Formula  Symmetry  System  Theory  Remark  Result  experiment
ScVCl6  P-31c, #163  -  DFT (r2SCAN)  the magnetic order is undecided  maximum local magnetic moment 1.73 μ_B; saturation magnetisation μ_0M_s 0.00 T; ferromagnetic stabilization energy relative to the lowest competing magnetic order 0.0 meV per magnetic atom  -
ZnAlSbTe  R3m, #160  (10-11) face  r²SCAN+rVV10  may be polar  E_surf 0.80 J m-2  -
Sc2Os5B4  Pbam, #55  -  DFT (r2SCAN)  -  calculated E_g 0.00 eV  -
ordered Sr0.5Ca0.5O2  C2, #5  -  DFT (r2SCAN)  -  highest Γ-point phonon frequency without LO–TO splitting 885 cm⁻¹; Raman efficiency of the most intense line between 120 and 400 cm⁻¹ 38.7 10⁻⁹ per cm and steradian; area of the most intense Raman band in the 120–400 cm⁻¹ range as a percentage of the full-spectrum area 5 %; Raman efficiency summed over all non-longitudinal modes between 120 and 400 cm⁻¹ 169.6 10⁻⁹ per cm and steradian  -
Fe13Si3  Pm-3m  -  DFT (r2SCAN)  -  maximum local magnetic moment 2.85 μ_B; saturation magnetisation μ_0M_s 2.01 T; Fermi-level spin polarization magnitude 48 %; ferromagnetic stabilization energy relative to the lowest competing magnetic order 94 meV per magnetic atom  -
Zn2TiO4  P4322, #95  -  DD-r²SCANH with spin-orbit coupling  -  calculated E_g 4.81 eV  Zn2TiO4 (cubic inverse spinel, Fd-3m): optical gap 3.44 eV (direct Tauc plot, phase assigned within multiphase powder, diffuse reflectance Tauc plot)
LuWO4  P-1, #2  -  r²SCAN+U+rVV10  -  lowest optic-mode frequency ω_opt,min 89 cm⁻¹; max. Gamma-point phonon frequency (incl. LO/TO splitting) 846 cm⁻¹; total hyperbolic bandwidth 611 cm⁻¹; wavenumber of the lowest infrared-active vibration 93 cm⁻¹  -
LaIr3  R-3m  -  optB86b-vdW  -  density 16.09 g/cm³; energy relative to competing phases 26 meV/atom; DOS(E_F) 0.94 per eV per atom  -
orthorhombic ZnGeN2  Pna21  -  Boltzmann equation in r²SCAN  -  r2SCAN coherence fraction κ_C/(κ_P + κ_C) at room temperature 0.32 %; lattice thermal conductivity anisotropy ratio κ_max/κ_min at room temperature (BTE, r2SCAN) 1.07; 300 K lattice thermal conductivity (LTC) in the lowest-κ direction from r2SCAN Boltzmann transport calculations 61.88 W m⁻¹ K⁻¹; mean phonon Γ/ω (r2SCAN, 300 K) 0.7 %; lattice thermal conductivity (κ_xx + κ_yy + κ_zz)/3 at room temperature (r2SCAN, BTE) 63.95 W m⁻¹ K⁻¹  -
PbAuO2  P-1, #2  -  DFT (r2SCAN)  -  net spin moment 0.00 μB/atom  -
Y2SbTe  P4/mmm  (001) surface  DFT (r2SCAN)  -  E_surf 0.52 J m-2  -
PaV3O6  R3  -  hybrid DFT (HSE06)  -  Δn at 248 nm (HSE06 bands) 0.006; HSE06 refractive index at 248 nm 2.02  -
Sr3GeN3  R-3, #148  -  hybrid DFT (HSE06)  -  calculated E_g 0.81 eV  -
La9In3C2  P-3m1, #164  -  Meep, on r²SCAN  -  image contrast of the mask's dense lines 93.4 %; best focus (BF) difference between two pitches on the photomask 13.6 nm  -
AlTe  P63/mmc, #194  -  r²SCAN+rVV10  -  enthalpy of formation -0.44 eV per atom  -
Ba12Ir2Au5  Pm, #6  -  DFT (r2SCAN)  -  mean atomic volume 37.1 Å³/atom  -
hübnerite (MnWO4)  -  -  r²SCAN+rVV10  -  shear modulus G 60 GPa; Young's modulus (Y) 158 GPa  -
BeTe  F-43m  -  r²SCAN, from the elastic constants  -  longitudinal elastic wave velocity of the polycrystalline aggregate 4.81 km/s; S-wave velocity V_S of the polycrystalline aggregate 2.92 km/s; Debye temperature θ_D calculated from elastic constants 337 K  -
chalcopyrite CdSnAs2  -  -  r²SCAN+rVV10  -  density 5.65 g/cm³; energy relative to competing phases -52 meV/atom; cohesive energy (E_coh) 2.91 eV per atom  density 5.72 g/cm³ (chalcopyrite)
CdZnTe2  I-42d  -  a thermal average over PBEsol's bands (fitted to HSE06's, with spin-orbit coupling)  -  hole conductivity effective mass (HSE06 bands) 0.527 mₑ  -
ordered InSb0.5As0.5  I-42d, #122  -  r²SCAN+rVV10  -  net spin moment 0.00 μB/atom  -
Sr3P4  Fdd2, #43  temperature: 600, bands: hse06, doping: 19  Boltzmann transport with scattering in proportion to the density of states (r²SCAN's bands fitted to HSE06's, with spin-orbit coupling)  -  n-type Seebeck coefficient S (10¹⁹ cm⁻³, 600 K, DOS-proportional scattering) -369 uV/K; thermoelectric power for 10¹⁹ holes/cm³ at 600 K in the DOS scattering model 515 uV/K  -
Ti5Te4  I4/m  -  DFT (r2SCAN)  -  average 400–700 nm optical absorption per particle volume for a small spherical nanoparticle in water 19.1 μm² per μm³  -
FeB-type YCu  Pnma, #62  -  DFT (r2SCAN)  -  mean atomic volume 21.5 Å³/atom  -